Calculations on gallium(III) nitride in P63/mmc with PET-OMAD-S (machine-learned potential) yield an energy relative to wurtzite of 569.8 meV per atom.